Simulation summary

- copper magnesium oxide (Cu₃MgO₄) in P4₂/m, #84: r2SCAN+U density 5.74 g/cm3, decomposition energy (negative if stable) 95 meV per atom
- Li4MgAu in P3m1: r²SCAN density 3.98 g/cm3, decomposition energy (negative if stable) 30 meV per atom, cohesion energy 2.17 eV atom⁻¹, DOS at the Fermi level 0.41 per eV per atom
- Ge2Te3 in P1: r2SCAN+D4 density 4.87 g/cm3, decomposition energy (negative if stable) 5 meV per atom
- PbGeS₂ in Pmc2₁, #26: r2SCAN+rVV10 density 6.17 g/cm3, decomposition energy (negative if stable) 37 meV per atom, cohesion energy 3.81 eV atom⁻¹
- bismuth nickel oxide (Bi₂NiO₆) in P4₂/mnm, #136: r2SCAN+U density 8.38 g/cm3, decomposition energy (negative if stable) 13 meV per atom
- HfIrAl₅ intermetallic in P4/mmm, #123: r²SCAN density 7.13 g/cm3, decomposition energy (negative if stable) 27 meV per atom, DOS at the Fermi level 0.32 per eV per atom
- LiZr₃In₄ intermetallic in I4/mmm, #139: r2SCAN+rVV10 density 7.26 g/cm3, decomposition energy (negative if stable) 17 meV per atom, cohesion energy 4.18 eV atom⁻¹, DOS at the Fermi level 0.48 per eV per atom
- strontium nickel oxide (Sr₄Ni₃O₉) in P321, #150: r2SCAN+U density 5.55 g/cm3, decomposition energy (negative if stable) -5 meV per atom
- La₄Ge₂As in I-42d, #122: r²SCAN density 6.33 g/cm3, decomposition energy (negative if stable) 12 meV per atom, cohesion energy 4.93 eV atom⁻¹, DOS at the Fermi level 1.07 per eV per atom
- calcium silver vanadium oxide (CaAgVO₄) in Pnma, #62: r²SCAN density 4.50 g/cm3, decomposition energy (negative if stable) -11 meV per atom, cohesion energy 5.41 eV atom⁻¹
- magnesite (MgCO₃) in R-3c, #167: r2SCAN+rVV10 density 3.05 g/cm3, decomposition energy (negative if stable) -178 meV per atom, cohesion energy 5.87 eV atom⁻¹; vs measured: density 3 g/cm³ (magnesite, specific gravity), cohesive energy 2725 kJ/mol (standard enthalpy of atomisation)
- Gd₂InSbO₇ in Imma, #74: r²SCAN density 7.60 g/cm3, decomposition energy (negative if stable) -17 meV per atom, cohesion energy 5.71 eV atom⁻¹